{"compound": "Hf1 O3 Pb1", "space_group": "No. 161", "method": "r2SCAN", "magnetic moment per atom [μB per atom]": 0.00}
{"compound": "CuFe3O5F", "space_group": "Pc", "method": "r2SCAN", "magnetic moment per atom [μB per atom]": 0.00}
{"compound": "Nd2MgO2Se2", "space_group": "P42/nmc", "method": "PBE", "remark": "4f moments left out", "magnetic moment per atom [μB per atom]": 0.00}
{"compound": "Gd1 Ni1 P1", "space_group": "No. 194", "method": "r2SCAN", "magnetic moment per atom [μB per atom]": 2.43}
{"compound": "Al2 B6 Lu1", "space_group": "No. 51", "method": "PBE", "magnetic moment per atom [μB per atom]": 0.00}
{"compound": "Cr1 Fe1 Mg1 O4", "space_group": "No. 36", "method": "r2SCAN", "magnetic moment per atom [μB per atom]": 0.00}
{"compound": "Cl4 Pd1 Rb2", "space_group": "No. 123", "method": "PBE", "magnetic moment per atom [μB per atom]": 0.00}
{"compound": "Fe2 O4 Sr1", "space_group": "No. 36", "method": "r2SCAN", "magnetic moment per atom [μB per atom]": 0.00}
{"compound": "C3 Cs1 Cu1 N6 Th1", "space_group": "No. 173", "method": "r2SCANh", "magnetic moment per atom [μB per atom]": 0.00}
{"compound": "Ag1 Au1 I4", "space_group": "No. 14", "method": "HSE06+D3", "magnetic moment per atom [μB per atom]": 0.00}
{"compound": "Rh2CrSb", "space_group": "I4/mmm", "method": "r2SCAN", "magnetic moment per atom [μB per atom]": 0.00}
{"compound": "CsKFe4O7", "space_group": "P312", "method": "r2SCAN", "magnetic moment per atom [μB per atom]": 0.00}
{"compound": "NiSeO3", "space_group": "Pnma", "method": "r2SCAN+U", "magnetic moment per atom [μB per atom]": 0.00}
{"compound": "RbFe2F6", "space_group": "I41", "method": "r2SCAN", "magnetic moment per atom [μB per atom]": 0.00}
{"compound": "Al1 O3 Y1", "space_group": "No. 74", "method": "r2SCAN", "magnetic moment per atom [μB per atom]": 0.00}
{"compound": "Mn7 O12", "space_group": "No. 12", "method": "r2SCAN+U", "magnetic moment per atom [μB per atom]": 0.00}